Task: estimate the r2SCAN+rVV10 with HSE06 band edges result for Mg_Cu in CuIn3P2Te2 (P-4m2, No. 115) (growth conditions giving the lowest defect formation energy).
Answer: formation energy with Fermi level in mid gap 0.32 eV

Task: estimate the r2SCAN with HSE06 band edges result for Si_P in BaP8 (P-1, No. 2) (2i site, fractional coordinates 0.1, 0.73, 0.96, growth regime where this defect forms most readily).
Answer: formation energy with Fermi level in mid gap 1.02 eV